Calculated properties

- CrTa2Se6 (space group C2/m): r²SCAN+rVV10 volume 22.7 Å³/atom
- K2CuU3S8 (space group R3m): r²SCAN+rVV10 volume 29.8 Å³/atom
- Mg5Rh4Ag (space group P4/mmm): DFT-r2SCAN volume 15.3 Å³/atom
- LaAuZn2Si (space group Imm2): DFT-r2SCAN volume 19.4 Å³/atom